Formula; Symmetry; Case; Functional; Remark; Result
Ti2InN (titanium indium nitride); P63/mmc; Cd_In center, 1 in 8; r²SCAN; -; "lattice constant a 3.074 Å; lattice constant c 13.99 Å; mean distance from the doped site to its 12 nearest neighbours 3.028 Å; change in volume per atom 0.053 %"
MgPbSSe (11-20) surface; P-6m2; 6.0 Å film; HSE; -; electron affinity 4.09 eV
PrCoGe; P4/nmm; neutral Pr vacancy, 24-atom cell; PBEsol+DMFT; -; "largest lasting moment of a d shell in the paramagnet 0.312 μB; largest instantaneous moment of a d shell 1.453 μB"
Pt5ZnAs (platinum zinc arsenide); P4/mmm; Zn_As (q = 0) center, 28-atom cell, from the pure elements; GGA-PBEsol; -; formation energy 0.93 eV
TaNbC; P3m1; -; MS2; -; density of states within about 0.2 eV of the Fermi level 0.267 states/eV per atom
Hf2TiNi2 intermetallic; C2/m; Pd_Ni center, 1 in 14; r²SCAN; doubtful: the cells may differ in a second way, such as a distortion that only some of them made, so their differences needn't come from the stated change; "lattice constant b 8.564 Å; change in volume per atom 1.070 %"
YCuO3; Pbcm; N substituting for O (next to 2 Cu), 1 in 24; MACE-MPA-0+D3(BJ) (machine-learned potential); -; substitution energy 3.96 eV
Ba2LaRuO6 (barium lanthanum ruthenium oxide); R-3; Na_Ba center, 1 in 6; r²SCAN+rVV10; not the ground state; "net spin moment of the cell 8 μB; largest spin moment on one atom 1.722 μB"
Yb2GdIn3 intermetallic; P-3m1; -; mBEEF; 4f moments left out; "density of states within about 0.4 eV of the Fermi level 0.506 states/eV per atom; spin polarisation near the Fermi level -0.94 %; largest spin moment on one atom 6.987 μB"
V4Co3Pd3 intermetallic; Pm; -; r²SCAN; -; "density of states within about 0.4 eV of the Fermi level 0.944 states/eV per atom; spin polarisation near the Fermi level -3.10 %; largest spin moment on one atom 1.420 μB"
YScSe2 (yttrium scandium selenide); R3m; (11-20) surface, 7.6 Å film; HSE; -; density of states within about 0.2 eV of the Fermi level 0.476 states/eV per atom
CaMgZn2Al2; P-3m1; Ag substituting for Zn, 1 in 12; r²SCAN+SOC; -; density of states within about 0.4 eV of the Fermi level 0.352 states/eV per atom
TaFe2Pb3O9 (tantalum iron lead oxide); P-3m1; v_Pb (q = 0) center (site 2 of 2), 30-atom cell, from the pure elements; GGA-PBEsol; -; formation energy 2.78 eV
Sr2P (strontium phosphide); Fd-3m; (001) surface, 6.2 Å film; r²SCAN; -; surface energy 0.44 J/m2
linzhiite (FeSi2); -; Sc_Fe center, 1 in 8; r²SCAN+rVV10; doubtful; substitution energy 2.43 eV
MnHfF6; R-3; -; HSE; doubtful; formation energy -3.60 eV/atom
LiAgAl2S4 (lithium silver aluminum sulfide); I-4; -; GGA-PBEsol; -; "hole mass (harmonic mean over directions) 1.591 m_e; shear modulus (Hill average) 21.99 GPa; Young's modulus (Hill average) 58.67 GPa; elastic constant C11 78.93 GPa; elastic constant C12 46.53 GPa; elastic constant C13 51.06 GPa"
Nb6Mo5Ge (niobium molybdenum germanide); Immm; (001) surface, 13.5 Å film; HSE03; -; work function 4.77 eV
Sc2CoAs (scandium cobalt arsenide); Amm2; (110) surface, 7.8 Å film; PBEsol+DMFT; -; "largest lasting moment of a d shell in the paramagnet 0.225 μB; largest instantaneous moment of a d shell 1.430 μB"
chalcopyrite CuAlS2; -; P_Al center, 1 in 8; GGA-PBEsol; -; substitution energy 3.78 eV
La9In3N2 (lanthanum indium nitride); P-3m1; Sn_In center (site 2 of 2), 1 in 6; SevenNet-l3i5 (machine-learned potential); -; substitution energy -0.60 eV
Cs3Ag3As2 (cesium silver arsenide); R-3m; -; HSE; -; "lattice constant a 6.543 Å; lattice constant c 22.19 Å; density 5.281 g/cm³; mean distance to the nearest neighbour 3.019 Å; mean distance from Cs to its 14 nearest neighbours 3.987 Å"
LaRhPdSbAs; P4/nmm; -; r²SCAN; -; formation energy -1.08 eV/atom
B2 VRu; -; Lu_V center, 12.5% Lu; GGA-PBEsol; -; "lattice constant a 3.015 Å; mean distance from the doped site to its 8 nearest neighbours 2.711 Å; change in volume per atom 4.503 %"